r2SCAN gives orthorhombic Ag2NbO3 (Pma2) an energy of formation of -1.70 eV per atom. r2SCAN gives rhombohedral MnCo3Ge (R3m) a bulk modulus of 173 GPa. r2SCAN predicts that FeGa2Ge (Cmc21) has a volume of 14.7 Å³ per atom. PBEsol predicts that tetragonal Ti2Mn4SnGe (P4/mmm) has a density of 8.09 g/cm³, an energy above competing phases of 83 meV/atom and a states at Fermi level of 0.79 per eV per atom. r2SCAN+DMFT at 600 K with a fixed double counting, paramagnetic gives tetragonal ScTiCoPd5 (P4/mmm) (double counting: fixed, bands: r2scan, kelvin: 600) a paramagnet's gap by DMFT of 0.0 eV and a paramagnet's largest lasting local moment along one axis by DMFT of 0.91 μB. r2SCAN predicts that ScGa4N5 (Pmn21) has a volume of 11.4 Å³ per atom. r2SCANh gives orthorhombic Cs2Mn2InAsF6 (C222_1) a computed least direct gap of 2.74 eV, a density of 5.19 g/cm³ and an energy above competing phases of 115 meV/atom. r2SCAN predicts that Ga7C (P-1) has an energy of formation of 0.04 eV per atom. r2SCAN predicts that orthorhombic Ti4Si (Ibam) has a volume of 16.3 Å³ per atom. r2SCAN predicts that cubic double perovskite BYNO has an electronic permittivity by r2SCAN of 4.43. r2SCAN+rVV10 gives orthorhombic PdC (palladium monocarbide) (Cmmm) a computed band gap of 0.00 eV. r2SCAN predicts that trigonal Ca3P2 (calcium phosphide) (P-3m1) has a computed band gap of 1.68 eV.